Simulation summary

Mg3ZnO4 (space group P4/mmm) by r²SCAN => theoretical energy gap 3.36 eV
trigonal Sn₃S₂Te₄ (space group P3m1, No. 156), in the unit cell of Zr₃S₂Te₄ by HSE12 => theoretical energy gap 0.00 eV
hexagonal TaAl₂ (space group P6/mmm, No. 191), in the unit cell of ZrAl₂ by r²SCAN => theoretical energy gap 0.00 eV
orthorhombic Li₂MgBr₂Cl₂ (space group Cmmm, No. 65) by HSE06 => theoretical energy gap 6.30 eV